Q: What does DFT-HSE06 give for Zr6CBr12 (#148)?
A: The wavenumber of the most intense Raman band calculated with HSE06 is 280 1/cm, the absolute Raman efficiency of the dominant line above 50 cm⁻¹ at the HSE06 level is 2224.6 10⁻⁹ per cm and steradian, the HSE06 Raman efficiency summed over all non-longitudinal modes above 50 cm⁻¹ is 9274.6 10⁻⁹ per cm and steradian, the integrated intensity of the strongest Raman mode normalized to the total spectral area, calculated with HSE06 is 24 % and the highest Γ-point phonon frequency without LO–TO splitting (HSE06) is 668 1/cm.

Task: estimate the DFT-r2SCAN result for Pb7Mn2Si6O21 (#148).
Answer: shear modulus G 33 GPa and modulus of elasticity 82 GPa

Q: What does DFT-r2SCAN give for In5B6Se6 (P-1)?
A: The computed VBM–CBM gap is 0.85 eV.

Task: estimate the DFT-r2SCAN result for In3AsSe (#160).
Answer: incompressibility 50 GPa